DFT results

| Compound | Space group | Case | Functional | Remark | Result |
|---|---|---|---|---|---|
| ordered LaIn0.5Ga0.5 | P4/mmm, #123 | - | DFT-r2SCAN | - | lattice parameter along the a axis 3.846 Å; length of lattice vector c 7.805 Å |
| chalcopyrite BCuSe2 | - | - | DFT-HSE06 | - | calculated largest eigenvalue gap in the neighborhood of the Fermi level 2.425 eV; calculated HOMO-LUMO energy gap ΔE_HL 2.425 eV |
| Sr2Ni3 | P-3m1 | - | DFT-PBEsol | - | lowest q = 0 optical phonon frequency ν_opt (minus sign if imaginary) 49.57 cm-1 |
| Pt3Cu2 | P4/m | (110) surface, 17.2 Å film | DFT-r2SCAN | - | surface formation energy 2.05 J m-2 |
| Se6SnTaTi | P3m1, #156 | - | HSEsol | - | DOS near E_F (about ±0.4 eV) 0.230 states/eV per atom |
| IrZr2 | I4/mcm, #140 | - | DFT-PBEsol | - | formation energy -0.66 eV atom⁻¹ |
| CuIn2Pd5SbSn | Pm, #6 | - | MACE-MPA-0 (machine-learned potential) | - | mean atomic volume 19.3 Å^3/atom |
| ordered AlP0.5As0.5 | P1, #1 | As-site Si (Si_As) (site 4 of 4), 1 in 8 | mBJ | doubtful: the moment doesn't fit the electron count, so bands are partly filled on this k-mesh | net spin magnetization integrated over the cell 0.585 μ_B; max. atomic spin moment m_s 0.108 μ_B |
| O8PbSiSn5 | P1, #1 | close pair | DFT-PBEsol | doubtful: the cells may differ in a second way, such as a distortion that only some of them made, so their differences needn't come from the stated change | E_int of the pair (< 0 for attraction) -0.093 eV |
| CaCuAl | Pnma | - | DFT-PBEsol | - | calculated band gap E_g 0.00 eV |
| Ti3Ru8Al5 | I4mm | Ge substituting for Al (site 1 of 5), 1 in 10 | r2SCAN+D3(BJ) | - | substitution energy E_sub 0.18 eV |
| Al2Co2Ir2MnTi | P-4m2, #115 | - | PBEsol+DMFT | - | highest long-lived on-site d-electron moment in the paramagnetic (PM) phase 3.526 μ_B; maximum equal-time d-shell moment 3.693 μ_B |
| CoTi2Si2 | P4/mbm | - | DFT (LDA) | doubtful: it includes the strain energy of another functional's geometry | formation energy -0.84 eV atom⁻¹ |
| Co3Ir5Ru4 | P3m1, #156 | - | DFT-PBEsol | - | max. atomic spin moment m_s 1.411 μ_B |
| CrPt6Sb | P4/mmm | neutral Pt vacancy (next to 8 Pt and 4 Sb), 32-atom cell | PBEsol+DMFT | - | highest long-lived on-site d-electron moment in the paramagnetic (PM) phase 3.947 μ_B; maximum equal-time d-shell moment 4.098 μ_B |
| AuBaGe | P63/mmc, #194 | neutral interstitial Ge (Ge_i), 24-atom cell, from the pure elements | DFT-HSE06 | doubtful: it includes the strain energy of another functional's geometry | E_f 0.02 eV |